Calculated properties

Compound & Space group & Case & Method & Remark & Result \\
\hline
Lu2ZrN3 & P-3m1, #164 & - & hybrid DFT (HSE06) & - & lowest zone-center optical phonon frequency (negative if imaginary) 105.1 cm-1 \\
LaCuGa2 & R-3m, #166 & - & LAK & doubtful: it includes the strain energy of another functional's geometry & ΔH_f -0.5 eV atom⁻¹ \\
Heusler VRu2Si & - & pressurized to 2.5 GPa & DFT (r2SCAN) & not the ground state; without LO-TO splitting & highest Γ-point phonon frequency 306 cm-1 \\
MgTi2O4 & Cmcm, #63 & - & TPSS & - & density of states within about 0.4 eV of the Fermi energy 0.416 states/eV per atom \\
Ga4AlP5 & I-4, #82 & - & DFT (r2SCAN) & - & ΔH_f -0.6 eV atom⁻¹ \\
Ga2In3As3Sb2 & Imm2 & - & r2SCAN+D4 & - & ΔH_f -0.3 eV atom⁻¹ \\
Ti6PdSn & Pm-3 & - & rVV10 & - & atomic volume 17 Å3/atom \\
In3B2NAs4 & R3m & - & hybrid DFT (HSE06) & - & atomic volume 19 Å3/atom \\
BeMg3S2Te2 & R3m, #160 & - & DFT (r2SCAN) & without LO-TO splitting & highest Γ-point phonon frequency 568 cm-1 \\
ZrTaSeTe3 & P3m1 & - & HSE06+D3(BJ) & without LO-TO splitting & highest Γ-point phonon frequency 279 cm-1 \\
Mn2RhB2 & Cmmm, #65 & - & MACE-MPA-0 (machine-learned potential) & doubtful: it relaxed to a cell whose proportions differ from the given one's by over 8% & ΔH_f -0.4 eV atom⁻¹ \\
CS2 & R-3c & at 2 GPa & r2SCAN+D3(BJ) & - & dilatation ΔV/V -16.30 % \\
barium indate (Ba2In2O5) & P4/mmm, #123 & - & DFT (r2SCAN) & - & lowest zone-center optical phonon frequency (negative if imaginary) 61.56 cm-1 \\
Ba2ZrPbO6 & Fm-3m, #225 & -1% uniaxial deformation along [111] & MS0 & - & atomic volume 15 Å3/atom \\
FePdP & P4/nmm, #129 & - & DFT (LDA) & - & net magnetic moment μ 0.2 Bohr magnetons per atom \\
mercuric iodide (HgI2) & Cmc2_1, #36 & pressurized to 2 GPa & HSE06+D3 & - & longest I–X distance (X = first-shell neighbor) 2.659 angstrom; dilatation ΔV/V -18.01 % \\